Computed values

Crystal	Case	Method	Remark	Result
freestanding Hf0.5Zr0.5O2 membrane with (011) faces and 12 cation layers, derived from the polar oIII polymorph (Pca2_1)	polar axis c, Hf and Zr in alternate planes, 1×2 cell, with 1 × (O²⁻ added on the positive face and O²⁻ taken off on the negative face) per 75 Å² cell	r2SCAN+rVV10	not checked against measurements	effective coordination number in cation layer 7 (counted from the polarization's positive face) 6.8; effective coordination number in cation layer 8 (counted from the polarization's positive face) 6.8; effective coordination number in cation layer 9 (counted from the polarization's positive face) 6.8; effective coordination number in cation layer 10 (counted from the polarization's positive face) 6.6; effective coordination number in cation layer 11 (counted from the polarization's positive face) 6.4; effective coordination number in cation layer 12 (counted from the polarization's positive face) 5.0
freestanding HfO2 membrane with (011) faces and 8 cation layers, derived from the polar oIII polymorph (Pca2_1)	polar axis c, with 1 × (OH⁻ added on the positive face and H⁺ added on the negative face) per 37 Å² cell	r2SCAN+rVV10	not checked against measurements	effective coordination number in cation layer 7 (counted from the polarization's positive face) 6.9; effective coordination number in cation layer 8 (counted from the polarization's positive face) 5.3